an O vacancy near the interface of SiO2 on Si(001), 0.0 Å into the Si from interface 1, total charge 0, reaction: Si-Si + NH3 → Si-NH2 + H-Si by hybrid DFT (HSE06) (remark: one path at one site in one model; the bonds that change differ from those named; may include a change elsewhere in the stack; more than one step, with one saddle converged; not checked against measurements) => forward barrier 1.98 eV, reverse barrier 1.40 eV
near-interface Si dangling bond backed by three O, SiO$_2$ on Si$_{0.75}$Ge$_{0.25}$(110) strained to Si, 4.3 Å into the amorphous SiO2 from interface 2, total charge 0, reaction: Si• + HCl → Si-Cl + H by hybrid DFT (HSE06) (remark: one path at one site in one model; an end point may not be fully relaxed; a higher saddle may be missing; not checked against measurements) => forward barrier 0.73 eV, reverse barrier 1.59 eV
normal As-As bond close to the interface between Al$_2$O$_3$ and the As-terminated In$_{0.5}$Ga$_{0.5}$As(001) surface, 1.2 Å into the In0.5Ga0.5As from interface 1, the upper As-terminated (001) face of In0.5Ga0.5As against Al2O3, total charge 0, reaction: among the atoms of As-As + NH3, a step that breaks As-Al, O-Al and N-H and forms As-H by RPBE (remark: one path at one site in one model; a more direct path may be much lower; the reactants have a lower arrangement; not checked against measurements) => forward barrier 1.17 eV